gas-phase reaction Al(CH3CH(CH3)O)(CH3)2 + Si(NH2)4 → Al(CH3)2(NH2) + Si(NH2)3(OCH(CH3)2), second reactant: a molecular model of an amino group; surface modeled: silicon nitride | transition-state theory with Eckart tunneling on ωB97M-V//ωB97X-D3(BJ) (remark: not checked against measurements; the pair has a much lower bound form, so the molecule may stay on the site instead; overstated, as the saddle lies below the reactants) | log10 of the per-collision reaction probability at 100 °C in the high-pressure limit: -0.4 | log10 of the per-collision reaction probability at 200 °C in the high-pressure limit: -1.8 | log10 of the per-collision reaction probability at 300 °C in the high-pressure limit: -2.8 | log10 of the per-collision reaction probability at 400 °C in the high-pressure limit: -3.5
4-layer stack of InSe in AbbA BccB AbbA BaaB stacking, sites lettered from the bottom, anions in capitals | r2SCAN+rVV10 (remark: not checked against measurements) | wavefunction weight on layer 1 from the bottom at the conduction band edge E$_c$: 20 % | wavefunction weight on layer 2 from the bottom at the conduction band edge E$_c$: 32 % | wavefunction weight on layer 3 from the bottom at the conduction band edge E$_c$: 30 % | wavefunction weight on layer 4 from the bottom at the conduction band edge E$_c$: 19 %
La,Ti-codoped t-HfO$_2$ (P42/nmc) with 12.5% La and 6.25% Ti on the cation sublattice and 3.12% of O sites vacant for charge compensation, stress-free, one quasi-random Hf26La4Ti2O62 cell | DFT-PBEsol (remark: the same calculation in r2SCAN+rVV10 missed its lab check; the tetragonal cell is distorted, and is tetragonal only on average) | mean static k value at fixed strain: 30.6 | smallest principal component of the clamped static dielectric tensor: 25.7 | intermediate principal static κ at fixed strain: 27.6 | highest principal component of the static clamped-strain permittivity: 38.3
the gas-phase dissociative ionization e⁻ + InH3(C2H4) → InH2(C2H4)⁺ + H + 2 e⁻ | ωB97M-V//ωB97X-D3(BJ) (remark: not checked against measurements) | thermochemical onset at 0 K: 9.11 eV